ωB97M-V//r²SCAN+rVV10 run on GaP(110) at zero adsorbate coverage, etch step (*Cl)2(*PH)GaCl → the surface without it + GaCl3(g) (GaCl3 leaving; once the site has reacted with 3 HCl), lateral cell area of 1.25 nm² (remark: not checked against measurements; no saddle was found) finished: barrier height = 1.80 eV
RPBE//r²SCAN+rVV10 run on chlorine-covered α-cristobalite SiO2(101) at 4.9 Cl atoms/nm², etch step (*O)3SiCl + H2O(g) → (*O)2SiCl(OH) + *OH (H2O breaking the Si-O back bond), periodic slab with a lateral area of 1.63 nm² (remark: r2SCAN+rVV10 missed its lab check on barriers) finished: ΔE‡ relative to the adsorbed reactants = 1.43 eV, transition-state energy relative to the separated reactants = 1.63 eV, E_a,rev = 1.20 eV, overall activation energy (maximum energy increase from any state to any subsequent state) = 1.63 eV
HSE06-D3(BJ)//r²SCAN+rVV10 run on clean InAs(110) surface, reaction Te(C2H5)2(g) → TeC2H5* + C2H5* (dissociative adsorption; TeC2H5 goes to the In atom and C2H5 to the As atom) at two bonded surface atoms (bare In and bare As), 1.57 nm² slab cell (remark: r2SCAN+rVV10 missed its lab check on barriers) finished: forward reaction barrier from the adsorbed state = 1.99 eV, transition-state energy relative to the separated reactants = 0.38 eV, E_a,rev = 2.23 eV
HSE06-D3(BJ)//r²SCAN+rVV10 run on Si(100)-(2×1):H, one H per surface dimer atom, reaction Si-H* + Co(iPr-amd)2 → Si-Co(iPr-amd)* + HiPr-amd (ligand exchange on a hydrogen-ended surface; iPr-amd = N,N'-diisopropylacetamidinato), 1.18 nm² slab cell (remark: not checked against measurements; crowded by its periodic images) finished: forward reaction barrier from the adsorbed state = 0.69 eV, barrier for the back reaction of the adsorbed products = 0.92 eV